[AM05] Co2Al3 intermetallic [P-3m1, No. 164]: volume = 13.3 Å³ per atom
[PBEsol+D3(BJ)] Ga2AlAs3 (gallium aluminum arsenide) [I-4m2, No. 119], (001)-plane biaxial strain: -1%: volume = 22.2 Å³ per atom